Computed values

[DFT-r2SCAN] Re2TcSi2 (I4/mmm): volume per atom = 13 Å3/atom
[DFT-r2SCAN] rutile HfO2 (P42/mnm): mass density = 9.27 g cm⁻³, decomposition energy ΔEd (compound minus competing phases) = 41 meV atom⁻¹, cohesive energy = 7.78 eV atom⁻¹; vs experiment: HfO2 (monoclinic, P21/c): cohesive energy 7.81 eV per atom (atomization enthalpy at 298 K, thermochemical cycle); HfO2 (tetragonal, P42/nmc): density 10010 kg/m³
[r2SCAN+rVV10] BaAuSb2 (P4/nmm): magnetic moment = 0.0 μB/atom
[DFT-HSE06] Na4CdAs2 (R-3m): calculated bandgap energy = 1.1 eV
[r2SCAN+rVV10] KSnSeCl (Pmn21): ΔHf = -1.3 eV atom⁻¹
[PBEsol+DMFT at 600 K, paramagnetic] RaAgO2 (P4/mmm), double counting: following, kelvin: 600: paramagnetic DMFT band gap = 0.0 eV, effective mass enhancement from dynamical mean-field theory = 1.0, DMFT electronic specific heat coefficient per formula unit = 1.5 mJ/(mol K²), largest long-time local moment (z component, paramagnetic DMFT) = 0.0 μB, largest unscreened (instantaneous) local moment along one axis within DMFT = 0.58 μB
[DFT-HSE06] KSrGaH6 (F-43m): calculated smallest direct gap = 3.52 eV
[DFT-r2SCAN] Ti3VC4 (Pm-3m): mass density = 5.14 g cm⁻³, decomposition energy ΔEd (compound minus competing phases) = 26 meV atom⁻¹, cohesive energy = 7.01 eV atom⁻¹, DOS at EF = 0.29 per eV per atom